DFT results

| Formula | Case | Functional | ¹⁷O A$_{iso}$ [MHz] | ¹⁷O anisotropic hfi parameter (A∥ − a)/2 [MHz] | ¹⁷O quadrupole coupling constant [MHz] | net spin within the atom's Voronoi cell [electrons] |
|---|---|---|---|---|---|---|
| m-hafnium dioxide | pair made of tantalum incorporated on the hafnium sublattice and carbon incorporated on the oxygen sublattice, charge +2, spin 1/2, on the O site with 3 Hf at a mean 2.08 Å, about C1 symmetry, nucleus: O with 1 Ta at 2.01 Å and 2 Hf at 2.11 to 2.20 Å, 2.6 Å from the atom with the most spin | DD-PBE0 on HSE06 geometries | -13.5 | -8.77 | -2.02 | 0.058 |